First-principles data

reaction MoO2Cl2(g) + 3 SiH4(g) → Mo(s) + SiCl2(g) + 2 SiO(g) + 6 H2(g) by rev-vdW-DF2 (remark: this method missed its lab check, putting depositions too far uphill) → electronic reaction energy 2.92 eV, reaction free energy with each gas at 1 bar (200 °C) -0.35 eV, reaction free energy with each gas at 1 bar (300 °C) -0.97 eV, reaction free energy with each gas at 1 bar (400 °C) -1.60 eV
the reaction Ru(EtCp)2(g) + 28 N2O(g) → Ru(s) + 14 CO2(g) + 9 H2(g) + 28 N2(g) by RPBE//rev-vdW-DF2 (remark: this method missed its lab check, putting depositions too far uphill) → electronic reaction energy -64.88 eV, reaction free energy with each gas at 1 bar (200 °C) -82.47 eV, reaction free energy with each gas at 1 bar (300 °C) -85.54 eV, reaction free energy with each gas at 1 bar (400 °C) -88.68 eV